First-principles data

PBEsol predicts that an atomic B adsorbate on the (111)-oriented surface of Cu (space group Fm-3m) (unreconstructed, with the B step (close-packed, with a triangular microfacet), on the vicinal (332) surface with terraces 11.7 Å wide, one B per 7.6 Å of step, with B at the step, in an fcc hollow, bonded to 1 Cu of the terrace and 2 Cu of the step's edge) has a vertical distance above the unrelaxed step edge of 1.09 Å, a Δx from the unrelaxed step edge (+x towards the lower terrace) of -0.79 Å and a nearest B–Cu separation of 1.90 Å.